{"formula": "orthorhombic Ta₄NbPt intermetallic", "sg": "No. 38", "xc": "MACE-MPA-0 (machine-learned potential)", "heat of formation [eV atom⁻¹]": -0.25}
{"formula": "SrBeAsH", "sg": "P3m1", "xc": "MS-B86bl", "electron effective mass m* [m_e]": 0.56}
{"formula": "orthorhombic molybdenum chromium carbide Mo₅CrC₆", "sg": "No. 44", "xc": "GGA-PBEsol", "DOS within ~0.4 eV of EF [states/eV per atom]": 0.261}
{"formula": "orthorhombic tantalum ruthenium arsenide Ta₂Ru₅As", "sg": "No. 55", "case": "titanium on the tantalum site, 1 of 8 replaced", "xc": "PET-OMat-S (machine-learned potential)", "ΔE_sub [eV]": -0.33}
{"formula": "orthorhombic TaNbCo intermetallic", "sg": "No. 69", "xc": "GGA-PBEsol", "DOS within ~0.4 eV of EF [states/eV per atom]": 0.963}
{"formula": "orthorhombic WMo₃Se₆Te₂", "sg": "No. 25", "xc": "PBEsol+DMFT", "largest persistent d-electron local moment in the paramagnet [Bohr magnetons]": 0.043, "max. d-shell μ_inst [Bohr magnetons]": 1.770}
{"formula": "tetragonal cadmium silicon phosphide", "sg": "No. 122", "case": "iron on the cadmium site, 1 of 10 replaced", "xc": "GGA-PBEsol", "total spin moment ms of the cell [Bohr magnetons]": 4, "maximum atom-resolved spin moment [Bohr magnetons]": 2.894}
{"formula": "tetragonal MgAu₁₄Al intermetallic", "sg": "No. 123", "case": "platinum on the gold site (site 4 of 5), 1 of 28 replaced", "xc": "GAM", "DOS within ~0.4 eV of EF [states/eV per atom]": 0.323}
{"formula": "orthorhombic ZnGeN2", "sg": "Pna21", "xc": "GW (G0W0@r2SCAN)", "calculated band gap [eV]": 3.29, "observed": "band gap = 3.4 eV (photoluminescence)"}
{"formula": "monoclinic titanium tin sulfide TiSnS₄", "sg": "No. 14", "case": "(001) surface, 6.1 Å thick", "xc": "HISS", "remark": "doubtful: the cells may differ in a second way, such as a distortion that only some of them made, so their differences needn't come from the stated change", "VBM depth below vacuum [eV]": 6.21}
{"formula": "tetragonal RhPt₄Al₅ intermetallic", "sg": "No. 83", "case": "(101) surface, 11.3 Å thick", "xc": "r2SCAN+SOC", "work function φ [eV]": 4.64}
{"formula": "tetragonal Ti₄AuZn intermetallic", "sg": "No. 123", "case": "(110) surface, 4.2 Å thick", "xc": "r2SCAN+SOC", "DOS within ~0.2 eV of EF [states/eV per atom]": 1.496}
{"formula": "orthorhombic Cu₅Zn₆ intermetallic", "sg": "No. 71", "xc": "PET-OMAD-S (machine-learned potential)", "lowest q = 0 optical phonon frequency ν_opt (minus sign if imaginary) [cm⁻¹]": 44.44}
{"formula": "tetragonal Ti₄Mo intermetallic", "sg": "No. 87", "case": "(101) surface, 8.7 Å thick", "xc": "rVV10", "calculated band gap [eV]": 0.00}
{"formula": "monoclinic BaAg₂SiSTe₃", "sg": "No. 8", "case": "germanium on the silicon site, 1 of 4 replaced", "xc": "PET-OMAD-S (machine-learned potential)", "ΔE_sub [eV]": 0.35}
{"formula": "orthorhombic zirconium tungsten germanide ZrWGe", "sg": "No. 62", "case": "(001) surface, 12.4 Å thick", "xc": "r²SCAN", "work function φ [eV]": 4.23}
{"formula": "rock-salt quicklime", "sg": "No. 225", "case": "hydrogen on the oxygen site, 1 of 27 replaced", "xc": "r²SCAN", "calculated maximum gap around the Fermi energy [eV]": 4.248, "calculated E_gap (HOMO-LUMO) [eV]": 0.000, "observed": "undoped CaO (rocksalt, Fm-3m): band gap = 6.9 eV"}
{"formula": "rhombohedral Pd₆AuIn₈ intermetallic", "sg": "No. 148", "case": "(101̄1) surface, 12.5 Å thick", "xc": "r²SCAN", "surface energy γ [J m-2]": 1.08}
{"formula": "TiMnFeAl", "sg": "F-43m", "case": "(110) surface, 6.2 Å film", "xc": "GAM", "remark": "doubtful", "work function φ [eV]": 4.44}
{"formula": "orthorhombic calcium titanium nitride CaTiN₂", "sg": "No. 59", "case": "(100) surface, 7.2 Å thick", "xc": "GGA-PBEsol", "VBM depth below vacuum [eV]": 3.62}
{"formula": "tetragonal MgAuZn₂ intermetallic", "sg": "No. 139", "case": "(100) surface, 8.1 Å thick", "xc": "HISS+SOC", "remark": "doubtful: it includes the strain energy of another functional's geometry", "surface energy γ [J m-2]": 1.09}
{"formula": "orthorhombic AgCu₅ intermetallic", "sg": "No. 65", "case": "(100) surface, 10.9 Å thick", "xc": "r2SCAN+SOC", "DOS within ~0.2 eV of EF [states/eV per atom]": 0.288}
{"formula": "monoclinic AgCu₈Sn₃ intermetallic", "sg": "No. 5", "case": "neutral vacant copper site (site 3 of 5), supercell of 48 atoms", "xc": "r²SCAN", "average nearest-neighbor outward relaxation at the defect site [angstrom]": -0.010, "largest atomic shift in the host crystal [angstrom]": 0.186}
{"formula": "Pt3Ni4", "sg": "R3m", "xc": "GGA-PBEsol", "lattice constant a [angstrom]": 2.655, "unit cell dimension c [angstrom]": 43.83}
{"formula": "orthorhombic yttrium manganese germanide YMnGe", "sg": "No. 62", "xc": "PBEsol+DMFT", "largest persistent d-electron local moment in the paramagnet [Bohr magnetons]": 3.109, "max. d-shell μ_inst [Bohr magnetons]": 3.362}
{"formula": "trigonal Y₂Pt₄InGa intermetallic", "sg": "No. 164", "xc": "LDA", "heat of formation [eV atom⁻¹]": -1.02}
{"formula": "Ti2In5", "sg": "P4/mbm", "case": "Mn substituting for Ti, 1 in 8", "xc": "HSE", "remark": "doubtful: the cells may be in different spin or electronic states, so their differences needn't come from the stated change", "DOS within ~0.4 eV of EF [states/eV per atom]": 0.374, "total spin moment ms of the cell [Bohr magnetons]": 2.449}
{"formula": "ZnHgGeTe4", "sg": "C2", "xc": "Hartree-Fock", "remark": "doubtful: it includes the strain energy of another functional's geometry", "ΔH_mix relative to Hg₂GeTe₄ (I4̄) and Zn₂GeTe₄ (I4̄) [meV per atom]": 10.35}
{"formula": "monoclinic Hf₂Co₄Ga₃ intermetallic", "sg": "No. 12", "case": "(010) surface, 8.6 Å thick", "xc": "HSE", "remark": "doubtful: it includes the strain energy of another functional's geometry", "surface energy γ [J m-2]": 1.71}
{"formula": "SnPtO4", "sg": "Cmmm", "case": "(100) surface, 16.3 Å film", "xc": "HSEsol", "calculated band gap [eV]": 1.08}
{"formula": "tetragonal Rh₃Zn intermetallic", "sg": "No. 139", "case": "neutral zinc on the rhodium site (site 1 of 2), in the zinc-rich limit, using a cell of 32 atoms", "xc": "r²SCAN", "E_f [eV]": -0.20}
{"formula": "orthorhombic tantalum niobium tungsten sulfide TaNb₂WS₈", "sg": "No. 44", "case": "neutral tungsten on the niobium site, 24-atom simulation cell, with respect to the elemental phases", "xc": "rVV10", "E_f [eV]": 0.79}